Simulation summary

r2SCAN + T-matrix and Boltzmann transport run on 3C-SiC [F-43m], Zn on C's site, charge +4, Zn relaxed off the site, like an interstitial beside a vacancy, no free-carrier scattering, 1e20 defects/cm³ (remark: this method missed its lab check on dopants that give free carriers; the defect's scattering is probably a little low; may not be converged in the phonon mesh) finished: lattice thermal conductivity κL at 300 K for a boundary mean free path of 20 nm = 26.3 W/(m·K), lattice thermal conductivity κL at 300 K for a boundary mean free path of 100 nm = 49.8 W/(m·K), lattice thermal conductivity κL at 300 K for a boundary mean free path of 1000 nm = 73.1 W/(m·K)
r2SCAN + T-matrix and Boltzmann transport run on ZB GaAs, aluminum in an interstitial position, +1 charge state, 1 × 10²⁰ defects per cm³, excluding phonon scattering by free carriers (remark: this method missed its lab check on dopants that give free carriers; the defect's scattering is probably a little low) finished: κ_lat at 300 K with defect-induced IFC changes alone (defect mass set to zero) = 22.2 W/(m·K)
r2SCAN + T-matrix and Boltzmann transport run on ZnInGaO4 [#160], lithium dopant on a gallium site, ordered structure, charge state -2, phonon-carrier scattering neglected, defect concentration 1×10²⁰ cm⁻³, directionally averaged (remark: this method missed its lab check on dopants that give free carriers; the defect's scattering is probably a little low; the real, disordered material conducts heat much less well) finished: lattice thermal conductivity κL at 300 K for a boundary mean free path of 20 nm = 5.07 W/(m·K), lattice thermal conductivity κL at 300 K for a boundary mean free path of 100 nm = 8.76 W/(m·K), lattice thermal conductivity κL at 300 K for a boundary mean free path of 1000 nm = 14.6 W/(m·K)
r2SCAN + T-matrix and Boltzmann transport run on BN [#216], tantalum dopant on a boron site, +2 charge state, 1 × 10²⁰ defects per cm³, excluding phonon scattering by free carriers (remark: this method missed its lab check on dopants that give free carriers) finished: κ_lat at 300 K with the defects modeled as pure mass disorder = 318 W/(m·K)
PBEsol (partly with r2SCAN force constants) + T-matrix and Boltzmann transport run on wurtzite AlN [#186], germanium dopant on an aluminum site, q = -1, defect density 1×10²⁰ cm⁻³, without phonon-carrier scattering, orientational average (remark: the same calculation in r2SCAN missed its lab check on dopants that give free carriers) finished: κ_lat at 300 K with the defects modeled as pure mass disorder = 171 W/(m·K)
PBEsol (partly with r2SCAN force constants) + T-matrix and Boltzmann transport run on cubic BAs [F-43m], P on B's site, charge +1, 1 unpaired electron, no free-carrier scattering (remark: the same calculation in r2SCAN missed its lab check on dopants that give free carriers; leaves out scattering by the defect's spin or reorientation; rough, as it's largely extrapolated to long waves; rough, as its electronic state depends on the k-points) finished: phonon heat conductivity for 1 × 10²¹ defects per cubic centimeter at 300 K = 38.8 W/(m·K)
r2SCAN + T-matrix and Boltzmann transport run on beta-Ga2O3, zirconium dopant on a gallium site, defect of charge +1 on the octahedral gallium site, ignoring scattering by free electrons and holes, mean over crystal directions (remark: this method missed its lab check on dopants that give free carriers; the defect's scattering is probably a little low) finished: lattice thermal conductivity at 300 K for a defect concentration of 1 × 10¹⁷ cm⁻³ = 18.7 W/(m·K), phonon thermal conductivity at 300 K and a defect density of 1 × 10¹⁸ cm⁻³ = 18.7 W/(m·K), κph (T = 300 K, n_def = 1 × 10¹⁹ cm⁻³) = 18.3 W/(m·K), κL at 300 K with 1 × 10²⁰ defects/cm³ = 16.1 W/(m·K), phonon heat conductivity for 1 × 10²¹ defects per cubic centimeter at 300 K = 10.2 W/(m·K)
r2SCAN + T-matrix and Boltzmann transport run on cubic AlSb, beryllium dopant on an aluminum site, defect charge -1, carrier-phonon scattering not included (remark: this method missed its lab check on dopants that give free carriers; the defect's scattering is probably a little low) finished: lattice thermal conductivity at 300 K for a defect concentration of 1 × 10¹⁷ cm⁻³ = 62.8 W/(m·K), phonon thermal conductivity at 300 K and a defect density of 1 × 10¹⁸ cm⁻³ = 62.5 W/(m·K), κph (T = 300 K, n_def = 1 × 10¹⁹ cm⁻³) = 60.1 W/(m·K), κL at 300 K with 1 × 10²⁰ defects/cm³ = 46.9 W/(m·K), phonon heat conductivity for 1 × 10²¹ defects per cubic centimeter at 300 K = 25.5 W/(m·K)
r2SCAN + T-matrix and Boltzmann transport run on diamond cubic Si [Fd-3m], interstitial N, charge +1, no free-carrier scattering (remark: this method missed its lab check on dopants that give free carriers; rough, as an atom is too loosely held to be harmonic) finished: lattice thermal conductivity at 300 K for a defect concentration of 1 × 10¹⁷ cm⁻³ = 164 W/(m·K), phonon thermal conductivity at 300 K and a defect density of 1 × 10¹⁸ cm⁻³ = 159 W/(m·K), κph (T = 300 K, n_def = 1 × 10¹⁹ cm⁻³) = 133 W/(m·K), κL at 300 K with 1 × 10²⁰ defects/cm³ = 71.2 W/(m·K)
HSE06 (partly with r2SCAN force constants) + T-matrix and Boltzmann transport run on β-Si3N4, sodium dopant on a silicon site, charge state -3, free-carrier scattering neglected, directionally averaged (remark: the same calculation in r2SCAN missed its lab check on dopants that give free carriers; the defect's scattering is probably a little low; this method makes the pure crystal's conductivity far too high) finished: lattice thermal conductivity at 300 K for a defect concentration of 1 × 10¹⁷ cm⁻³ = 203 W/(m·K), phonon thermal conductivity at 300 K and a defect density of 1 × 10¹⁸ cm⁻³ = 195 W/(m·K), κph (T = 300 K, n_def = 1 × 10¹⁹ cm⁻³) = 147 W/(m·K), κL at 300 K with 1 × 10²⁰ defects/cm³ = 65.1 W/(m·K)
r2SCAN + T-matrix and Boltzmann transport run on zinc-blende GaP [#216], molybdenum dopant on a gallium site, charge state +1, 2 unpaired electrons, free-carrier scattering neglected, defect concentration 1 × 10²⁰ cm⁻³ (remark: this method missed its lab check on dopants that give free carriers; the defect's scattering is probably a little low; leaves out scattering by the defect's spin or reorientation) finished: lattice thermal conductivity κL at 300 K for a boundary mean free path of 20 nm = 6.83 W/(m·K), lattice thermal conductivity κL at 300 K for a boundary mean free path of 100 nm = 16.4 W/(m·K), lattice thermal conductivity κL at 300 K for a boundary mean free path of 1000 nm = 37.6 W/(m·K)
PBEsol (partly with r2SCAN force constants) + T-matrix and Boltzmann transport run on alpha-GaN, indium dopant on a gallium site, direction-averaged value for charge-neutral defects (remark: the same calculation in r2SCAN missed its lab check) finished: lattice thermal conductivity at 300 K for a defect concentration of 1 × 10¹⁷ cm⁻³ = 224 W/(m·K), phonon thermal conductivity at 300 K and a defect density of 1 × 10¹⁸ cm⁻³ = 222 W/(m·K), κph (T = 300 K, n_def = 1 × 10¹⁹ cm⁻³) = 206 W/(m·K), κL at 300 K with 1 × 10²⁰ defects/cm³ = 142 W/(m·K), phonon heat conductivity for 1 × 10²¹ defects per cubic centimeter at 300 K = 61.3 W/(m·K)
r2SCAN + T-matrix and Boltzmann transport run on alpha-Al2O3 [R-3c], Hf on Al's site, charge +1, no free-carrier scattering, 1e20 defects/cm³, averaged over directions (remark: this method missed its lab check on dopants that give free carriers; the defect's scattering is probably a little low; may not be converged in the phonon mesh) finished: lattice thermal conductivity κL at 300 K for a boundary mean free path of 20 nm = 11.0 W/(m·K), lattice thermal conductivity κL at 300 K for a boundary mean free path of 100 nm = 16.4 W/(m·K), lattice thermal conductivity κL at 300 K for a boundary mean free path of 1000 nm = 22.2 W/(m·K)
HSE06 (partly with r2SCAN force constants) + T-matrix and Boltzmann transport run on C [#227], lithium substitutional, defect charge +1, 2S = 2, Li in a relaxed off-centre position, n_def = 1×10²⁰ cm⁻³, phonon-carrier scattering not included (remark: the same calculation in r2SCAN missed its lab check on dopants that give free carriers; leaves out scattering by the defect's spin or reorientation; from a small supercell, whose images affect the defect strongly; rough, as a distortion around the defect is nearly unstable) finished: lattice thermal conductivity κL at 300 K for a boundary mean free path of 20 nm = 62.3 W/(m·K), lattice thermal conductivity κL at 300 K for a boundary mean free path of 100 nm = 162 W/(m·K), lattice thermal conductivity κL at 300 K for a boundary mean free path of 1000 nm = 325 W/(m·K)
PBEsol (partly with r2SCAN force constants) + T-matrix and Boltzmann transport run on monoclinic HfO2, phosphorus dopant on a hafnium site, charge -1, P relaxed off the site, no free-carrier scattering, 1e20 defects/cm³, axes a < b < c (remark: the same calculation in r2SCAN missed its lab check on dopants that give free carriers; the defect's scattering is probably a little low; the host's anharmonic force constants fit less well than usual) finished: κL along a at 300 K = 11.1 W/(m·K), lattice thermal conductivity along the b axis at 300 K = 12.6 W/(m·K), lattice thermal conductivity κL along c* at 300 K = 9.59 W/(m·K)
HSE06 (partly with r2SCAN force constants) + T-matrix and Boltzmann transport run on zinc-blende InP [#216], silicon in an interstitial position, +2 charge state, 1 × 10²⁰ defects per cm³, excluding phonon scattering by free carriers (remark: the same calculation in r2SCAN missed its lab check on dopants that give free carriers; the defect's scattering is probably a little low) finished: κ_lat at 300 K with defect-induced IFC changes alone (defect mass set to zero) = 29.7 W/(m·K)
PBEsol (partly with r2SCAN force constants) + T-matrix and Boltzmann transport run on bixbyite In2O3 [#206], selenium dopant on an oxygen site, electrically neutral (remark: the same calculation in r2SCAN missed its lab check) finished: lattice thermal conductivity at 300 K for a defect concentration of 1 × 10¹⁷ cm⁻³ = 12.8 W/(m·K), phonon thermal conductivity at 300 K and a defect density of 1 × 10¹⁸ cm⁻³ = 12.7 W/(m·K), κph (T = 300 K, n_def = 1 × 10¹⁹ cm⁻³) = 12.3 W/(m·K), κL at 300 K with 1 × 10²⁰ defects/cm³ = 10.1 W/(m·K), phonon heat conductivity for 1 × 10²¹ defects per cubic centimeter at 300 K = 6.03 W/(m·K)
r2SCAN + T-matrix and Boltzmann transport run on diamond-cubic Ge [Fd-3m], interstitial Si, charge +2, no free-carrier scattering, 1e20 defects/cm³ (remark: this method missed its lab check on dopants that give free carriers) finished: lattice thermal conductivity κL at 300 K for a boundary mean free path of 20 nm = 6.41 W/(m·K), lattice thermal conductivity κL at 300 K for a boundary mean free path of 100 nm = 12.2 W/(m·K), lattice thermal conductivity κL at 300 K for a boundary mean free path of 1000 nm = 21.9 W/(m·K)
HSE06 (partly with r2SCAN force constants) + T-matrix and Boltzmann transport run on zinc-blende BP, cobalt dopant on a boron site, charge state +1, 1 unpaired electron, free-carrier scattering neglected, defect concentration 1 × 10²⁰ cm⁻³ (remark: the same calculation in r2SCAN missed its lab check on dopants that give free carriers; leaves out scattering by the defect's spin or reorientation; rough, as its spin state depends on the k-points) finished: lattice thermal conductivity κL at 300 K for a boundary mean free path of 20 nm = 24.3 W/(m·K), lattice thermal conductivity κL at 300 K for a boundary mean free path of 100 nm = 46.9 W/(m·K), lattice thermal conductivity κL at 300 K for a boundary mean free path of 1000 nm = 65.6 W/(m·K)